DFT results

LuNbO4 (P-4m2)
functional: PET-MAD-S 1.6 (machine-learned potential)
V/N: 11.0 Å³/atom

Zr6Fe16GeSi6 (Fm-3m, no. 225)
functional: DFT (PBE)
a: 11.48 Å

MoNbAg2Al4 (Pmm2)
functional: DFT (PBE)
density of states within about 0.2 eV of the Fermi energy: 0.603 states/eV per atom

ordered Mg0.5Cd0.5Se (P3m1, no. 156)
functional: DFT-LDA
formation energy: -0.89 eV atom⁻¹